First-principles data

1. HgZn4Te5 (R3m): MACE-MPA-0 (machine-learned potential) V/N 31.2 Å³/atom